* Ca4NH5 (R-3m): diffusion Monte Carlo on cohesion (with LDA's fixed nodes, against r²SCAN+rVV10) ΔE<sub>coh</sub> (DMC − DFT) -0.19 eV/atom
* BiCaLi (Pnma, No. 62), (210) slab: DFT (r2SCAN) surface energy γ 0.6 J m-2
* MgCr2Se4 (Fd-3m): DFT (r2SCAN) elastic shear modulus 29 GPa, Young's modulus E 77 GPa
* ordered Hf<sub>0.75</sub>Zr<sub>0.25</sub>N (Pm-3m, No. 221): a learned potential, at 300 K with vibrations, on a structure that the potential relaxed and DFT didn't MLIP atomic volume at 300 K with phonon contributions 11.71 Å3/atom
* CaC<sub>2</sub>O<sub>2</sub>N<sub>2</sub> (R3c, No. 161), (01-12) slab: DFT (r2SCAN) surface energy γ 0.6 J m-2
* Al<sub>4</sub>Co<sub>25</sub> (I-43m, No. 217), (110) slab: DFT (r2SCAN) electron work function 4.6 eV
* VSnO<sub>4</sub> (Cmmm, No. 65): hybrid DFT (HSE06) theoretical minimum direct band gap 2.92 eV
* Sc4Ir3 (R-3m), (0001) surface: DFT (r2SCAN) surface energy γ 1.1 J m-2